DFT results

Calculations on a near-interface oxygen vacancy in the a-HfO₂/a-InGa₃Zn₂O₈ stack with 2 La substituted for 2 Hf next to the vacancy (0.2 angstroms inside the HfO₂ (amorphous) from interface 1) with hybrid DFT (HSE06) (remark: one site in one model; shallow levels aren't counted; includes a wider rearrangement of the stack) yield a stable charge across the gap of amorphous InGa3Zn2O8 of 0.00 e.
With HISS, we obtain for a-Al₂O₃/a-InGa₃Zn₂O₈ interface with a nearby oxygen vacancy (a-Al₂O₃ side, 3.1 Å from interface 2, site with 3 Al nearest neighbors) (remark: one site in one model; shallow levels aren't counted; a lower structure may be missing) a stable charge across the gap of amorphous InGa3Zn2O8 of 2 e.